Within ωB97M-V/SMD//B3LYP-D4, the third intermediate in the aqueous cleavage of the Si-O bond of SiF2-O in the ring SiF2O(SiH2O)4 (a cluster model of SiO2) by HF2⁻ (3 further explicit waters, etchant at 1 mol/L, associative path; at this point: adduct) is found to have a WBI of the Si–O bond to the leaving group of 0.37, a q_IAO(central Si) of 1.96 e and a leaving-oxygen IAO charge of -0.85 e.